Crystal & Symmetry & Functional & V/N [A^3/atom] \\
\hline
GaInSb$_{2}$ & P3m1, No. 156 & MACE-MPA-0 (machine-learned potential) & 32.9 \\